DFT results

- SnMgF6 in Fm-3m: optB88-vdW CBM effective mass 0.59 m0
- NiSi2 in Fm-3m: HISS minimum optical phonon frequency ω_min at the Γ point (imaginary modes negative) 327.4 cm-1
- CdPb4STe4 in R3m: hybrid DFT (HSE06) atomic volume 31 Å³/atom
- AlAg5F8 in C2/m: DFT (r2SCAN) ΔE_f -1.9 eV per atom
- GaAlIn4Sc6 in I4/mmm: vdW-DF-cx density of states within about 0.4 eV of the Fermi energy 0.835 states/eV per atom
- Al2CO in I-42d: DFT (PBEsol) reciprocal of the direction-averaged inverse hole effective mass 1.272 m0, Hill shear modulus 77.99 GPa, VRH-averaged elastic modulus E 201.2 GPa, elastic stiffness c11 197.4 GPa, elastic stiffness c12 148.3 GPa
- Ir2Al3 in P-3m1: hybrid DFT (HSE06) minimum optical phonon frequency ω_min at the Γ point (imaginary modes negative) 134.1 cm-1
- SnPbPt2Zr2 in R3m: hybrid DFT (HSE06) calculated bandgap 1.2 eV